individual Ta atom on a free-standing 1H-WS₂ membrane with a defect cut from its upper face by removing one W and three S atoms bonded to it, at the transition state for passing through / r2SCAN+rVV10 / atom height above the monolayer mid-plane 0.27 Å / Bader charge of Ta 1.41 e / Hirshfeld-partitioned spin magnetization on Ta 0.10 μB / total magnetic moment 1 μB / shortest tantalum–sulfur distance 2.42 Å / shortest tantalum–tungsten distance 2.70 Å
Pt_4 on clean monoclinic HfO₂(1̄11), unreacted with the surface / r2SCAN+rVV10 (remark: this method missed its lab check) / energy of the heaped or upright form less the flat-lying form -0.63 eV
α-quartz SiO₂(0001) with a geminal silanol density of 9.7 nm⁻², Ga atom (bonded to 3 C, and to O of the surface) of intact adsorbed GaMe3, coverage 0.70 per nm² / PBEsol ΔSCF on r2SCAN+rVV10 geometries (remark: its lab check passed, but had no case like this; its calibration, in a metal, may not carry over) / gallium 2p3/2 ionisation energy referred to the adsorbate-free surface's vacuum level after calibration against a single measured line 1121.87 eV
Si(100)-(2×1):H with one H per dimer atom, HfCl4 adsorbed on a full inhibitor layer of butylphosphonic acid (bound by BuPO3H2 + H* → PC4H10O3* + H2; 5.1 per nm²), 1.18 nm² cell / rev-vdW-DF2//r2SCAN+rVV10 (remark: not checked against measurements) / adsorption energy for molecular (undissociated) adsorption, negative if favourable -0.37 eV
substitutional hydrogen on an oxygen site, H_O, in amorphous indium gallium zinc oxide (In:Ga:Zn = 1:3:6), charge +1, with H bonded to In at 1.86 Å, In at 2.30 Å, and 2.61 Å from the nearest O / r²SCAN (remark: a learned potential made the glass; this method's wavenumbers just missed their lab check) / top harmonic frequency among the H vibrations 1313 cm^-1 / Bader charge of H -0.46 e
Σ73 (11 5 0)[001] symmetric tilt grain boundary in bcc W / PBEsol+SOC + Landauer transport (remark: the same calculation in r2SCAN missed its lab check) / specific resistance 1.45 fΩ m² / average electron reflection coefficient 53.6 % / ballistic Landauer conductance per unit area 0.3693 ×10¹⁵ S/m²
amorphous indium zinc oxide with an atomic In:Zn ratio of 1:3, O atom (bonded to 1 In and 3 Zn; 3.16 Å from the defect) at an O vacancy (charge 0; the missing O was bonded to 1 In and 3 Zn; nearest metals Zn at 1.4 Å, Zn at 1.8 Å, In at 2.0 Å, Zn at 2.5 Å and Zn at 3.1 Å) / r²SCAN (remark: such values missed their lab check; a learned potential made the glass; the structure isn't a minimum in HSE06) / ¹⁷O quadrupole coupling constant (C_Q) 2.72 MHz / electric field gradient asymmetry parameter 0.64
Na single atom on defective free-standing 1H-MoS₂ monolayer with a seven-atom vacancy (1 Mo + its 6 S neighbours) / r2SCAN+rVV10 (remark: this method missed its lab check; the empty opening is metastable) / E_b at the lowest-energy site, relative to the free atom (positive = bound) 3.17 eV / relative energy of the permeation transition state (reference: isolated atom) -2.66 eV / E_f at the lowest-energy site (μ_Na = bulk Na) -2.04 eV / energy change on moving one Na atom from the bulk to the transition state for crossing the sheet -1.53 eV / energy relative to an adatom on the pristine sheet at its deepest site -1.68 eV / energy relative to an adatom on the pristine sheet at the transition state for passing through -1.17 eV